Computed values

| Compound | Symmetry | Case | Method | Remark | Result |
|---|---|---|---|---|---|
| BaTiO3 | Amm2 | +3% shear strain between [010] and [001] | rigid-ion Morse (force field) | doubtful | ΔE vs. the undeformed cell 1.748 meV/atom; shear stress 1.460 GPa |
| LiNbO3-type zinc metatitanate | R3c | uniaxially strained by -3% along [0001] | r²SCAN | - | ΔE vs. the undeformed cell 6.263 meV/atom; σ_uniaxial (tensile > 0) -6.513 GPa |
| BaMgBiF | P4/nmm | -2% biaxial strain in the (001) plane | PET-MAD-S 1.6 (machine-learned potential) | - | ΔE vs. the undeformed cell 4.418 meV/atom; average in-plane stress (tensile positive) -1.351 GPa |
| PbZnP2 | I-42d | +3% biaxial strain parallel to (001) | PBEsol | - | ΔE vs. the undeformed cell 11.29 meV/atom; average in-plane stress (tensile positive) 2.503 GPa |